interstitial H in amorphous In-Sn-Zn-O with an In:Sn:Zn atomic ratio of 4:1:1 (150-atom sample no. 6) was studied in r2SCAN meta-GGA (remark: a learned potential made the glass; not checked against measurements; the RPA puts such levels lower in energy; the trap may ionise in a larger cell), where its depth of the thermodynamic transition level ε(+1/-1) below the CBM, using the most stable site for each charge equals -1.12 eV.
An O atom (bonded to 2 In and 2 Zn at 1.96 to 2.33 Å) in amorphous In-Zn oxide (In:Zn = 1:1) (defect-free, quenched sample 7) was studied in HSE06 on r²SCAN geometries (remark: such values missed their lab check; a learned potential made the glass), where its ¹⁷O quadrupole coupling C_Q (eQV_zz/h) equals 1.07 MHz.
An O atom (bonded to 2 In and 2 Zn at 1.99 to 2.28 Å) in a-In–Ga–Zn–O with cation ratio In:Ga:Zn = 5:1:3 (defect-free, quenched sample 5) was studied in HSE06 on r²SCAN geometries (remark: such values missed their lab check; a learned potential made the glass), where its ¹⁷O quadrupole coupling C_Q (eQV_zz/h) equals -1.63 MHz.
subsurface F_i in Ti(0001) (1.9 F atoms/nm², most stable site up to 2.15 Å deep) was studied in r²SCAN+rVV10 on rescaled rev-vdW-DF2 geometries (remark: the same calculation in rev-vdW-DF2 missed its lab check on pure metals; magnetic, but relaxed without spin), where its reaction energy for HF(g) → F(absorbed) + ½ H2(g) (negative if exothermic) equals -0.74 eV and its relative energy (on-surface fluorine taken as zero) equals 2.55 eV.
Within HSE06 hybrid DFT, a Hf_Al-v_Al pair in AlN (charge +1, spin 3/2, about Cs symmetry, nucleus: Al with 4 N at 1.87 to 1.89 Å, 1.89 Å from the atom with the most spin, mean of 2 alike) (remark: the ground state is unsure; the isotropic part lacks core polarization) is found to have an isotropic component of the aluminum-27 hyperfine interaction of -8.45 MHz and an axial part b of the aluminum-27 hyperfine interaction (A∥ = A_iso + 2b) of 0.47 MHz.
the reaction Al(CH3)3Cl* → Al(CH3)3* + Cl* on Al-terminated NiAl(100) was studied in RPBE//rev-vdW-DF2 (remark: this method puts whole depositions too far uphill; a bond is so stretched that an adsorbate may be little more than its pieces), where its reaction energy E_rxn, non-interacting separate adsorbates equals -0.33 eV.
Within r2SCAN meta-GGA, a Zn atom (bonded to 4 O; 2.76 Å from the defect) at an O vacancy holding one H (charge +1; as H on metal; the missing O was bonded to 1 In and 2 Ga; nearest metals Ga at 1.9 Å, In at 2.1 Å, Ga at 2.4 Å, Zn at 2.8 Å and In at 3.6 Å) in a-In–Ga–Zn–O with cation ratio In:Ga:Zn = 1:2:1 (remark: not checked against measurements; a learned potential made the glass; without the cell's charged background, about 0.2 eV higher per unit of positive charge; with the core hole its sign may differ) is found to have an initial-state ΔBE(Zn 1s) vs. the Zn mean in the defect-free film of 0.11 eV and a ΔEB(Zn 1s, initial state) with respect to the same site in the defect-free cell of 0.33 eV.
An O atom (neighbours In at 2.07 Å (which has 6 O), In at 2.13 Å (6 O), In at 2.15 Å (6 O)) in amorphous In-Ga-Zn oxide (In:Ga:Zn = 3:1:2) (defect-free, quenched sample 5, 1 eV broadening, energy scale calibrated to ZnO's measured peak) was studied in LAK with a full core hole on r²SCAN geometries (remark: not checked against measurements; a learned potential made the glass), where its O K-edge absorption cross section at the 1st of 3 peaks equals 0.97 Mb, its absolute height of the 2nd of 3 peaks in the oxygen K-edge absorption spectrum equals 0.68 Mb and its σ_peak (O K-edge XAS, peak 3 of 3) equals 0.69 Mb.
Within r²SCAN+rVV10//rev-vdW-DF2, the elementary step *N2H4 → *NH2NH + *H on Rh(211) in the presence of 1.7 adsorbed MeCp per nm² (1.78 nm² cell) (remark: the same calculation in rev-vdW-DF2 missed its lab check on clean surfaces' barriers; the layer has a lower arrangement that the search missed; any barrier to entering the layer is left out; the slab's lower magnetic state isn't used) is found to have an energy of the activated complex relative to the reactant in the gas phase of -0.97 eV.
the gas-phase oxidative addition Rh(C2H4)(acac) + CH4 → RhH(C2H4)(acac)(CH3) (acac: acetylacetonate) was studied in transition-state theory with Eckart tunneling on PW6B95-D3(BJ)//ωB97X-D3(BJ) (remark: the same calculation in ωB97M-V missed its lab check on rates; overstated, as the saddle lies below the reactants; may be far slower at low pressure), where its log₁₀[k∞(100 °C)/(cm³ molec⁻¹ s⁻¹)] equals -14.1, its log₁₀[k∞(200 °C)/(cm³ molec⁻¹ s⁻¹)] equals -13.9, its log₁₀[k∞(300 °C)/(cm³ molec⁻¹ s⁻¹)] equals -13.7 and its log₁₀[k∞(400 °C)/(cm³ molec⁻¹ s⁻¹)] equals -13.6.
A surface Mg atom (bonded to 5 O, and to O of the adsorbate; 0.1 Å above the adsorbate-free surface's top heavy atom) beside intact adsorbed AlMe2(OiPr) on clean MgO(100) slab (coverage 0.71 per nm²) was studied in HSE06 ΔSCF on r²SCAN+rVV10 geometries (remark: its lab check passed, but had no case like this; its calibration, in a metal, may not carry over), where its EB(Mg 2p3/2) (adsorbate-free surface E_vac = 0, calibrated to one experimental line) equals 53.57 eV.
Within HISS, a carbon vacancy close to the interface between a SiO2 overlayer and 4H-SiC(1-100) (0.2 Å into the 4H-SiC from interface 2, at a site bonded to 1 O + 3 Si) (remark: one site in one model; a metastable level in HSE06; the defect moves or rebonds away from this site; includes a wider rearrangement of the stack; the same calculation in HSE06 missed its lab check) is found to have an ε(+2/+1) − E_VBM, 4H-SiC of 0.72 eV and an ε(+1/0) − E_VBM, 4H-SiC of 0.45 eV.
Within optB88-vdW//rev-vdW-DF2, Si3H8 at the Si-terminated (111) surface of CoSi2 precovered by 3.4 acac per nm² (1.49 nm² cell, acac: acetylacetonate) (remark: the same calculation in rev-vdW-DF2 missed its lab check on clean surfaces; the layer has a lower arrangement that the search missed; the clean surface's cell may differ in width) is found to have an adsorption energy relative to that on the clean surface (positive = destabilized) of 0.12 eV.
Within r2SCAN meta-GGA, Ba on Al's site in CuAu-ordered GaAlAs2 (P-4m2) (an ordered alloy) is found to have a number of unpaired electrons in the 0 charge state of 1 and a number of unpaired electrons in the -1 charge state of 0.0.
A N_O-Si_Zr pair in monoclinic ZrO2 (charge +2, spin 1/2, on the O site with 3 Zr at a mean 2.09 Å, about C1 symmetry, nucleus: Zr with 7 O at 2.04 to 2.33 Å, 4.4 Å from the atom with the most spin) was studied in PBEsol on HSE06 geometries (remark: the isotropic part is numerically unsure by about 3 MHz; the isotropic part lacks core polarization), where its ⁹¹Zr isotropic hyperfine coupling constant equals -4.82 MHz.
An N atom (bonded to 2 C and Mo, and to Si of the surface) of intact adsorbed Mo(NtBu)2(NMe2)2 on amorphous SiO2 with 4.1 F per nm² (coverage 0.69 per nm²) was studied in r²SCAN ΔSCF on r²SCAN+rVV10 geometries (remark: not checked against measurements; one small patch, and a learned potential made the glass; the surface is metastable, as it has a lower form), where its N 1s core-level BE shift referenced to N bonded to 2 C and Mo in the isolated Mo(NtBu)2(NMe2)2 precursor equals 1.82 eV, its initial-state part of the N 1s shift (relative to N bonded to 2 C and Mo in gaseous Mo(NtBu)2(NMe2)2) equals 2.12 eV and its final-state (screening) part of the N 1s shift (relative to N bonded to 2 C and Mo in gaseous Mo(NtBu)2(NMe2)2) equals -0.30 eV.
An O atom (bonded to 1 In and 2 Ga; 3.44 Å from the defect) at interstitial H (charge -1; as a hydroxyl; nearest metals Ga at 2.4 Å, Ga at 2.5 Å, Ga at 2.5 Å, In at 2.9 Å and Ga at 3.2 Å) in amorphous In-Ga mixed oxide with a molar In-to-Ga ratio of 1:2 was studied in r2SCAN meta-GGA (remark: not checked against measurements; a learned potential made the glass; metals trap two of the electrons, and in HSE06 such forms are almost never as stable as charge +1; without the cell's charged background, about 0.2 eV higher per unit of positive charge; with the core hole its sign may differ), where its initial-state ΔBE(O 1s) vs. the O mean in the defect-free film equals -0.07 eV and its ΔEB(O 1s, initial state) with respect to the same site in the defect-free cell equals -0.41 eV.
Ta-site Bi in amorphous Ru50Ta50 (mean over sites) was studied in r2SCAN meta-GGA (remark: not checked against measurements; a learned potential made the glass; only 2 sites gave a value; sites were chosen for an easy hop of the host's atom), where its binding energy to a neighboring Ta vacancy (positive = attractive) equals 0.41 eV and its energy barrier for hopping into an adjacent Ta vacancy equals 0.20 eV.
Within DFT (PBEsol), Cu substituting for Si at the coincidence interface of Pnma NiSi(010) with Ta-terminated WC-type TaN(0001) (one solute atom per 1.42 nm², matched at 5:19 surface cells, rotated by 7.4°, TaN strained by 3.5% and -3%) (remark: the same calculation in r2SCAN missed its lab check; an idealized interface, with no sites tried inside the TaN; the conductor would break within itself first) is found to have a Rice-Wang ΔW_sep per solute, solute retained on the cleaved TaN surface (< 0 embrittling) of 0.45 eV.
Within ωB97X-D3(BJ), the transition state of the gas-phase abstraction reaction between IrCl(CO)3 and SiCl3 to give Ir(CO)3 and SiCl4 (doublet path) is found to have a magnitude of the imaginary vibrational frequency of 87 cm⁻¹, an Ir–Si distance for the extra bond between the two reactants of 2.82 Å, a Mayer bond order for the additional inter-reactant Ir-Si bond of 0.30, a q_Hirshfeld (first reactant fragment) of -0.03 e and a net spin population on the first reactant fragment of 0.93.
Within HSE06 hybrid DFT, the Co_La defect in hexagonal La2O3 (charge +1, spin 5/2, about C3v symmetry, nucleus: O with 1 Co at 1.79 Å and 3 La at 2.62 to 2.70 Å, 1.79 Å from the atom with the most spin, mean of 3 alike) is found to have a principal component of A(¹⁷O) with the smallest absolute value of -9.36 MHz, an oxygen-17 hyperfine interaction tensor eigenvalue with the middle absolute value of -16.0 MHz, a largest-magnitude principal value of the ¹⁷O hyperfine tensor of -16.5 MHz and an A_iso^core(¹⁷O) of 12.8 MHz.
The Cr_Ga defect in GaP (charge 0, spin 3/2, about C3v symmetry, nucleus: Cr with 4 P at 2.36 to 2.38 Å, part of the defect and with the most spin) was studied in DD-PBE0 on HSE06 geometries (remark: not checked against measurements), where its ⁵³Cr quadrupolar coupling constant CQ equals 29.6 MHz.
Within r²SCAN-D4/SMD//B3LYP-D4, the aqueous Ti(OH)3-OTi(OH)3 + HF reaction (Ti–O cleavage, TiO2 cluster model) (2 further explicit waters, etchant at 1 mol/L, a path on which the metal first binds the new group) (remark: this method missed its lab check; includes the metal's uptake of water; the metal may hold too few waters; forms with a further bridge, which can be much lower, were left out) is found to have a free energy of the pre-reaction complex with respect to the isolated reactants at 25 °C of -4.8 kJ mol⁻¹, a ΔG‡(TS1) vs. separated reactants (Ti–F formation, 25 °C) of 10.5 kJ mol⁻¹, a ΔG of the intermediate vs. separated reactants (bond intact, new ligand other than H2O on the metal, 25 °C) of -37.5 kJ mol⁻¹, a Gibbs energy at 25 °C of the second transition state, where the titanium–oxygen bond breaks, referenced to infinitely separated reactants of 19.7 kJ mol⁻¹ and a ΔG of the product complex vs. separated reactants (25 °C) of -2.1 kJ mol⁻¹.
The O primary knock-on atom (PKA) in HfO2 (monoclinic baddeleyite structure, axes a < b < c, β = 99°, bonded to 3 Hf, 192-atom cell at 0 K, kicked about 3° off [010], 40° from pointing at a bonded neighbour, on a line that passes 1.2 Å from the O atom 2.5 Å ahead, one trajectory after a recoil of 22.6 eV) was studied in PBEsol on r²SCAN geometries (remark: not checked against measurements), where its stored energy E_stored of the displacement damage after structural relaxation equals 4.77 eV.